compound; system; theory; remark; min(apc, bpc, cpc) [Å]; middle pseudocubic lattice parameter [Å]; maximum pseudocubic lattice parameter [Å]
P21/c HfO2 with 6.25% of the cations replaced by Mg and 12.5% by Nb; zero pressure, one Hf26Nb4Mg2O64 SQS; DFT-LDA; not checked against measurements; 5.022; 5.120; 5.193
P21/c monoclinic phase of HfO2 with La dopants at 12.5% of cation sites and charge-neutralizing O vacancies at 3.12% of sites; +2% biaxial strain relative to the polar phase's (001) plane, lowest-energy orientation for this phase, one Hf28La4O62 SQS cell; DFT-LDA; not checked against measurements; 5.144; 5.150; 5.315
Ti-substituted Pca2₁ ZrO2, 12.5% of cation sites; -2% biaxial strain relative to the polar phase's (111) plane, lowest-energy orientation for this phase, one Zr28Ti4O64 SQS cell; DFT-LDA; not checked against measurements; 4.943; 4.955; 5.140
P21/c Hf0.5Zr0.5O2 with 6.25% of the cations replaced by Ga and 6.25% by P; zero pressure, one Hf14Zr14Ga2P2O64 SQS; r2SCAN+rVV10; not checked against measurements; 5.089; 5.143; 5.347
polar orthorhombic (Pca21) HfO2 with Sc on 6.25% of the cation sites and compensating vacancies on 1.56% of the O sites; clamped to the polar phase's (111) plane at -3% biaxial strain, in its own lowest orientation, one quasi-random Hf30Sc2O63 cell; r2SCAN meta-GGA; not checked against measurements; 4.986; 5.024; 5.168
non-polar Pbcn phase of Hf0.5Zr0.5O2 with 12.5% of the cations replaced by Al and 6.25% by W; zero pressure, one Hf13Zr13Al4W2O64 SQS; GGA-PBEsol; not checked against measurements; 4.877; 5.125; 5.621
polar o-HfO2 with 6.25% of the cations replaced by Gd and 1.56% of the O sites left vacant as compensation; +3% biaxial strain relative to the polar phase's (111) plane, lowest-energy orientation for this phase, one Hf30Gd2O63 SQS cell; r2SCAN meta-GGA; not checked against measurements; 5.124; 5.133; 5.338
tetragonal (P42/nmc) Hf0.75Zr0.25O2 with Si on 3.12% of the cation sites; stress-free, one quasi-random Hf23Zr8SiO64 cell; DFT-LDA; "not checked against measurements; the tetragonal cell is distorted, and is tetragonal only on average"; 5.010; 5.019; 5.129
antipolar o-HfO2 (Pbca) with 6.25% Lu cation substitution compensated by 1.56% vacancies on the O sublattice; 0% biaxial strain relative to the polar phase's (111) plane, lowest-energy orientation for this phase, one Hf30Lu2O63 SQS cell; DFT-LDA; not checked against measurements; 4.965; 5.029; 5.182
polar orthorhombic (Pca21) Hf0.5Zr0.5O2 with Gd on 12.5% of the cation sites and compensating vacancies on 3.12% of the O sites; clamped to the polar phase's (001) plane at -2% biaxial strain, in its own lowest orientation, one quasi-random Hf14Zr14Gd4O62 cell; GGA-PBEsol; not checked against measurements; 4.979; 5.152; 5.298
antipolar o-ZrO2 (Pbca) with 6.25% Mg cation substitution compensated by 3.12% vacancies on the O sublattice; 0% biaxial strain relative to the polar phase's (001) plane, lowest-energy orientation for this phase, one Zr30Mg2O62 SQS cell; r2SCAN meta-GGA; not checked against measurements; 5.077; 5.102; 5.257
P21/c monoclinic phase of Hf0.75Zr0.25O2 with Ca dopants at 3.12% of cation sites and charge-neutralizing O vacancies at 1.56% of sites; zero pressure, one Hf23Zr8CaO63 SQS; GGA-PBEsol; not checked against measurements; 5.118; 5.187; 5.290